Computed values

Formula; Symmetry; Method; Correction by diffusion Monte Carlo to the cohesive energy [eV per atom]
ZrBr2; R3m; diffusion Monte Carlo on cohesion (with LDA's fixed nodes, against r2SCAN+rVV10); -0.05
S2 Sc2 Se1; Immm, No. 71; diffusion Monte Carlo on cohesion (with LDA's fixed nodes, against r2SCAN); -0.12
Se2 Te1; C2, No. 5; diffusion Monte Carlo on cohesion (with LDA's fixed nodes, against r2SCAN+rVV10); -0.21
Ca1 Si1 Sr1; Pnma, No. 62; diffusion Monte Carlo on cohesion (with LDA's fixed nodes, against r2SCAN+rVV10); -0.38
As1 B6; R-3m, No. 166; diffusion Monte Carlo on cohesion (with LDA's fixed nodes, against r2SCAN+rVV10); -0.23
alpha-Al4SiC4; -; diffusion Monte Carlo on cohesion (with LDA's fixed nodes, against r2SCAN); 0.01
orthorhombic BeSiN2; Pna21; diffusion Monte Carlo on cohesion (with LDA's fixed nodes, against r2SCAN); -0.03
calcite CaCO3; R-3c; diffusion Monte Carlo on cohesion (with LDA's fixed nodes, against r2SCAN+rVV10); -0.17
BeBr2; Ibam; diffusion Monte Carlo on cohesion (with LDA's fixed nodes, against r2SCAN+rVV10); -0.12
spinel MgSc2Se4; -; diffusion Monte Carlo on cohesion (with LDA's fixed nodes, against r2SCAN); -0.06
Br1 Sb1 Te1; P3m1, No. 156; diffusion Monte Carlo on cohesion (with LDA's fixed nodes, against r2SCAN+rVV10); -0.20
hexagonal Na3Sb; P63/mmc; diffusion Monte Carlo on cohesion (with LDA's fixed nodes, against r2SCAN+rVV10); -0.06